Computed values

| crystal | case | method | nearest-neighbour O_ads–Ir_surf distance [Å] | nearest-neighbour C_ads–Ir_surf distance [Å] | maximum O–C bond distance in the adsorbate [Å] | intra-adsorbate O–H bond length [Å] |
|---|---|---|---|---|---|---|
| COOH adsorbed on Ir(111) with an F precoverage of 11.6 nm⁻² | 1.03 nm² cell | rev-vdW-DF2 | 2.11 | 2.02 | 1.29 | 1.00 |